compound	symmetry	system	functional	result
YPtCu	Cmcm	-	DFT-r2SCAN	resistivity times mean free path along worst axis 26.1 ×10⁻¹⁶ Ω m²
VP2S6	P1	-	r2SCAN+rVV10	elastic constant (C24) 0.1 GPa; elastic constant (C25) -2.2 GPa; elastic constant (C26) -0.4 GPa; elastic constant (C34) 0.1 GPa; elastic constant (C35) 0.5 GPa; elastic constant (C36) -0.1 GPa
MgPd6Sn	P4/mmm	-	DFT-r2SCAN	shear modulus 42.3 GPa; Young's modulus 116 GPa; Poisson ratio 0.38; density 10.4 g/cm³; hydrostatic bulk modulus 155 GPa; universal anisotropy index 2.7
IrCuAu	P4/nmm	-	DFT-r2SCAN	interband ε2 (3 eV) 13; interband ε2 (5 eV) 5.8
Tl2BaTcBr8	P2/m	-	r2SCAN+rVV10	electron mass within layers 11 m_e; electron density of states mass 5.1 m_e; effective density of conduction states at 300 K 2.9e+20 per cm³; distance to the next conduction band of its spin 0.08 eV; hole mass 1.4 m_e; hole mass within layers 1.5 m_e
Sc2ZrTe4	C2/m	-	r2SCAN+rVV10	colour CIELAB (L*) 64; colour CIELAB (a*) 0.00; colour CIELAB (b*) -4; colour CIELAB (C*) 4
BaDy2PdO5	P4/mbm	-	DFT-r2SCAN	electron effective mass 3.30 electron masses
Ca2Ag7	Cmcm	-	DFT-r2SCAN	elastic constant (C11) 109 GPa; elastic constant (C12) 55.2 GPa; elastic constant (C13) 48.3 GPa; elastic constant (C22) 107 GPa; elastic constant (C23) 51.0 GPa; elastic constant (C33) 118 GPa
GaRhMoO6	P4_2nm	-	DFT-r2SCAN	nearest neighbours (Mo–O) 1.90 Å; nearest neighbours (Ga–O) 1.94 Å; nearest neighbours (Rh–O) 2.00 Å
Sr3Cu4	Cmcm	-	DFT-r2SCAN	absorption of a small sphere in water (400 to 700 nm) 34 μm²/μm³; absorption of a small sphere in water (700 to 1350 nm) 5.0 μm²/μm³
Ce2O(CN2)2	C2/c	-	DFT-r2SCAN	formation energy -1.42 eV per atom
Ni2AuAl	Pmmn	-	DFT-r2SCAN	states at the Fermi level 0.41 per eV per atom
MgRh2Ge2	I4/mmm	-	DFT-r2SCAN	mean Bader basin volume (Mg) 7.0 Å³; mean Bader basin volume (Rh) 20.4 Å³; mean Bader basin volume (Ge) 18.3 Å³
Ba3Rh2Sn3	Cmcm	-	DFT-r2SCAN	electrons per atom (filled shells, Ba 5p) 6.0; band centre from the Fermi level (filled shells, Ba 5p) -13.81 eV; electrons per atom (filled shells, Rh 4d) 8.6; band centre from the Fermi level (filled shells, Rh 4d) -1.95 eV; electrons per atom (filled shells, Sn 5s) 1.6; band centre from the Fermi level (filled shells, Sn 5s) -7.18 eV
AlSiSe	R-3m	-	r2SCAN+rVV10 shifted to the HSE06 gap	refractive index at long wavelengths 2.73; electronic permittivity 7.45; refractive index at 589 nm 2.98; birefringence at long wavelengths 0.096; birefringence at 589 nm 0.078; onset of direct absorption at 1 per μm 2.66 eV
Ba3RhZn2	Pnma	-	DFT-r2SCAN	states at the Fermi level per eV per atom of its element (Ba 5d) 0.91; states at the Fermi level per eV per atom of its element (Rh 4d) 0.44; states at the Fermi level per eV per atom of its element (Zn 3d) 0.008
ScZrS3	P-6c2	-	DFT-r2SCAN	reflectance (450 nm) 26 %; reflectance (550 nm) 23 %; reflectance (633 nm) 19 %; reflectance (650 nm) 18 %
Sr3CaSi8	R32	-	DFT-r2SCAN	reflectance (450 nm) 52 %; reflectance (550 nm) 50 %; reflectance (633 nm) 52 %; reflectance (650 nm) 52 %
CaPtSn	P-62m	recoil-free γ-ray resonance absorption by tin-119	DFT-r2SCAN	isomer shift against CaSnO3 or SnO2 (Sn) 1.81 mm/s; quadrupole splitting (Sn) -0.53 mm/s; field gradient Vzz (Sn) 6.19 ×10²¹ V/m²; field gradient's asymmetry (Sn) 0.40
LaZnAsSe	R-3m	-	r2SCAN+rVV10	bulk over shear modulus 1.99; longitudinal sound speed 3.29 km/s; transverse sound speed 1.80 km/s; mean sound speed 2.01 km/s; Debye temperature 201 K; minimum lattice thermal conductivity 0.43 W/(m K)
inverse trirutile Cr2WO6	P4_2/mnm	-	GW (G0W0@r2SCAN)	calculated band gap 2.03 eV
NiGeSbO6	P-31c	-	r2SCAN+U	formation energy -1.43 eV per atom
ScPtAu2	I-4m2	-	DFT-r2SCAN	wavelength (dip in reflectance) 440 nm; reflectance (dip in reflectance) 50 %
RbCaZrF7	Cmcm	-	r2SCAN shifted to the HSE06 gap	onset of direct absorption at 1 per μm 9.29 eV; calculated onset above band gap 0.84 eV; onset of direct absorption at 10 per μm 9.35 eV; direct absorption at 589 nm 0.00 per μm; efficiency of an ideal solar cell 0.5 μm thick by direct absorption 0.0 %